Computed values

[r²SCAN+rVV10] MgSr₂AsP in Cmc2₁, no. 36: formation energy = -1.25 eV/atom
[r²SCAN+rVV10] BaKPS₄ in Pnma, no. 62: formation energy = -1.40 eV/atom
[r²SCAN] WTaTi in P3m1, no. 156: formation energy = -0.03 eV/atom
[r²SCAN] ZnLi₃NaTeO₆ in C2, no. 5: formation energy = -1.82 eV/atom
[r²SCAN+rVV10] K2CrNp2S6 in C2/m: formation energy = -1.64 eV/atom
[r²SCAN] Zn₂AgLa in F4̄3m, no. 216: formation energy = -0.22 eV/atom
[r²SCAN] ZrCaO₃ in Pbam, no. 55: formation energy = -3.57 eV/atom [lab value: ZrCaO3 (Pnma): formation enthalpy = -1766.9 kJ/mol, or -3.6625 eV/atom (298 K)]
[r²SCAN+U] CuCrF5 in C2/c: formation energy = -2.49 eV/atom
[r²SCAN+U] PuIn₂TlCl₆ in P2₁/c, no. 14: formation energy = -1.59 eV/atom
[r²SCAN] La₁₂GeSi₅ in Immm, no. 71: formation energy = -0.58 eV/atom
[r²SCAN+U] NiBiCa₂O₆ in P2₁/m, no. 11: formation energy = -1.93 eV/atom
[r²SCAN] AlBaGe in P2₁3, no. 198: formation energy = -0.49 eV/atom
[r²SCAN+rVV10] RbCs₂Ge₂Cl₇ in C2/m, no. 12: formation energy = -1.69 eV/atom
[r²SCAN] PdNaCsH₂ in I4mm, no. 107: formation energy = -0.24 eV/atom
[r²SCAN] HfZr2NiPt2Al3 in Amm2: formation energy = -0.98 eV/atom
[r²SCAN] GaZr₄Si in P4/mcc, no. 124: formation energy = -0.68 eV/atom